## cadmium(II) oxide (R3m, No. 160)
GGA-PBEsol results
lowest zone-center optical phonon frequency (negative if imaginary): 41.59 cm⁻¹
average κL at 300 K: 11.34 W m-1 K-1
κph(300 K) perpendicular to the c axis: 11.29 W m-1 K-1
lattice thermal conductivity parallel to c (300 K): 11.42 W m-1 K-1
directionally averaged lattice thermal conductivity at 300 K without isotope scattering: 11.76 W m-1 K-1

## Ag2S4TiZn (I-4, No. 82)
SevenNet-0 (machine-learned potential) results
lowest zone-center optical phonon frequency (negative if imaginary): 42.52 cm⁻¹

## Cr6S (P-31m, No. 162)
PET-MAD-S 1.6 (machine-learned potential) results
lowest zone-center optical phonon frequency (negative if imaginary): 115.2 cm⁻¹

## MgHgZn2Te4 (I-4)
PET-OMat-S (machine-learned potential) results
lowest zone-center optical phonon frequency (negative if imaginary): 37.77 cm⁻¹
average κL at 300 K: 2.413 W m-1 K-1
κph(300 K) perpendicular to the c axis: 2.611 W m-1 K-1
lattice thermal conductivity parallel to c (300 K): 2.017 W m-1 K-1
directionally averaged lattice thermal conductivity at 300 K without isotope scattering: 2.445 W m-1 K-1

## MgNaAgSnS4 (I-4), +2.4% uniaxial strain along [001]
r2SCAN meta-GGA results
lowest zone-center optical phonon frequency (negative if imaginary): 50.47 cm⁻¹
average high-frequency dielectric constant: 4.754
zero-frequency electronic refractive index (directional average): 2.180

## SrGa2O4 (Pnma)
GGA-PBEsol results
lowest zone-center optical phonon frequency (negative if imaginary): 83.92 cm⁻¹
average high-frequency dielectric constant: 4.457
zero-frequency electronic refractive index (directional average): 2.111

## Hf2AuNi (Amm2)
GGA-PBEsol results
lowest zone-center optical phonon frequency (negative if imaginary): 78.97 cm⁻¹

## AgAl2CuS4 (I-42m, No. 121)
r2SCAN meta-GGA results
lowest zone-center optical phonon frequency (negative if imaginary): 71.03 cm⁻¹